Calculations on a Cl atom occupying a Br lattice site (Cl_Br) (site 1 of 2) in rhombohedral CsYIn2Br6 (R3) (substituted fraction x = 1/18) with DFT-LDA (remark: doubtful: it includes the strain energy of another functional's geometry) yield an energy of substitution of -0.28 eV. Calculations on a Cr atom occupying a Ni lattice site (Cr_Ni) in cubic VNi3Se4 (P-43m) (substituted fraction x = 1/12) with BEEF-vdW (remark: doubtful: it includes the strain energy of another functional's geometry) yield an energy of substitution of 0.25 eV. With DFT (PBEsol), we obtain for Zr substituting for Hf in Hf2Si (I4/mcm) (1 in 16) an energy of substitution of -0.06 eV. With HSE06+D3(BJ), we obtain for Ge substituting for Bi in SrBi2O4 (R-3m) (1 in 8) (remark: doubtful: it includes the strain energy of another functional's geometry) an energy of substitution of -1.65 eV. Calculations on an Y atom occupying a Sc lattice site (Y_Sc) (site 1 of 2) in tetragonal Sc2GaAl3N6 (P4mm) (substituted fraction x = 1/8) with DFT (r2SCAN) yield an energy of substitution of 1.99 eV. With optB88-vdW, we obtain for Al substituting for Ta in TaTe4 (C2/c) (1 in 6) (remark: doubtful: it includes the strain energy of another functional's geometry) an energy of substitution of 1.13 eV. With DFT (r2SCAN), we obtain for an As atom occupying a P lattice site (As_P) (site 1 of 2) in triclinic SrV2P4O14 (P-1) (substituted fraction x = 1/8) (remark: doubtful: it includes the strain energy of another functional's geometry) an energy of substitution of 3.88 eV. With DFT (r2SCAN), we obtain for a Sn atom occupying a Pt lattice site (Sn_Pt) in FeSi-type PtAl (substituted fraction x = 1/16) an energy of substitution of 3.88 eV.